Computed values

With r²SCAN, we obtain for the (100) surface of Mn (P4132) (ending in 2 Mn over Mn) a m_loc of the uppermost Mn sites of 4.02 μ_B.

Calculations on carbon incorporated on the oxygen sublattice in NaPO3 (sodium metaphosphate) (P-1) (2i Wyckoff site with reduced coordinates (0.13, 0.91, 0.24)) with r2SCAN with HSE06 band edges yield an unpaired electron number in the q = +2 state of 0.00, an unpaired electron number in the q = 0 state of 2, an unpaired electron number in the q = -1 state of 1 and an unpaired electron number in the q = -2 state of 0.00.

With r²SCAN, we obtain for the (10-14) surface plane of RuLiF6 (R-3) (F-terminated, with F beneath) an occupied surface-state energy relative to the VBM of 0.51 eV, a depth of empty surface states below the conduction band minimum of 0.13 eV and an azimuthally averaged tensile surface stress of 0.1 N/m.

Calculations on nitrogen at an interstitial site in ferroelectric lithium tantalate (R3c) with DD-RSH-CAM yield a (0/-) defect level above the top of the valence band of 4.31 eV, a (0/-) defect level below the bottom of the conduction band of 2.37 eV, a (-/3-) defect level above the top of the valence band of 4.96 eV and a (-/3-) defect level below the bottom of the conduction band of 1.72 eV.

With r2SCAN+rVV10, we obtain for the (110) surface of CaSnP (P4/nmm) (ending in CaSnP over CaSnP) a surface energy of 0.60 J m⁻².

Calculations on a neutral B vacancy in CsBC3ClF9 (P213) (B-rich) with r²SCAN yield a formation energy of 3.91 eV.

With r2SCAN+rVV10 with HSE06 band edges, we obtain for praseodymium incorporated on the silver sublattice in AgAuCl4 (silver tetrachloroaurate) (C2/c) a zero-phonon energy for electron capture at a centre of charge +2 of 0.94 eV, a structural relaxation energy after a defect of charge +2 captures an electron of 0.09 eV, an E_em (radiative e⁻ capture, initial charge +2) of 0.85 eV and an emission FWHM at 300 K for electron capture in charge state +2 of 0.16 eV.

With HSE, we obtain for a monovacancy paired with fluorine at an interstitial site in germanium-I (remark: another spin is within 0.1 eV) a net magnetic moment of the defect with charge -1 of 2 μ_B.

With r²SCAN, we obtain for the (0001) surface plane of TiU2 (P6/mmm) (terminated by half a plane of Ti, with 2 U beneath) a surface energy of 2.32 J m⁻².

With r²SCAN, we obtain for a random alloy of Zr2Si0.25Rh0.75 (I4/mcm) an enthalpy of mixing of 17.1 meV per atom, an enthalpic interaction parameter of 0.273 eV per shared site, a net spin magnetic moment per atom of 0.00 μB/atom, a ρ of 7.51 g/cm^3 and a departure of the cell volume from Vegard's law (positive if larger) of -0.5 %.

Calculations on the (001) surface of NaLiCO3 (P1) (ending in Na over O, from the bulk band edges) with r²SCAN yield an electron affinity of -0.45 eV.

With r²SCAN, we obtain for germanium incorporated on the lanthanum sublattice paired with hydrogen at an interstitial site in hexagonal lanthanum oxide (P-3m1) (remark: the host may rearrange around Ge_La–H_i(-2)) an E_bind (positive means attraction) for Ge(La)^- + H(i)^- ⇌ (Ge(La)-H(i))^2- of 0.21 eV.